TlPaO3 (Pm-3m)
functional: r²SCANh
static dielectric constant: 40.8